{"formula": "Y4SiTe3", "sg": "P2/c", "xc": "r2SCAN+rVV10", "shortest Y–Si distance [Å]": 2.80, "shortest Y–Te distance [Å]": 3.03}
{"formula": "Cs2AmF8", "sg": "I4/mmm", "xc": "r2SCAN", "shortest Am–F distance [Å]": 2.11, "shortest Cs–F distance [Å]": 3.04}
{"formula": "FrNaCl2", "sg": "P4/nmm", "xc": "r2SCAN+rVV10", "shortest Na–Cl distance [Å]": 2.62, "shortest Fr–Cl distance [Å]": 3.45}
{"formula": "Sc3ZrRu2", "sg": "P4/mmm", "xc": "r2SCAN", "shortest Sc–Ru distance [Å]": 2.71, "distance between nearest zirconium atoms [Å]": 3.22}